crystal & symmetry & functional & remark & energy to give off solid Se [eV per Se atom] \\
\hline
MgAl2Se4 & P-3m1, #164 & DFT (r2SCAN) & the crystal is unstable & 1.68 \\
LaRhSe & P213, #198 & r2SCAN+rVV10 & the crystal is unstable & -1.31 \\
NaAlHfSe4 & C2/m, #12 & DFT (r2SCAN) & the crystal is unstable & 1.47 \\
Mg2Al4Se7S & R3m & DFT (r2SCAN) & the crystal is unstable & 1.64 \\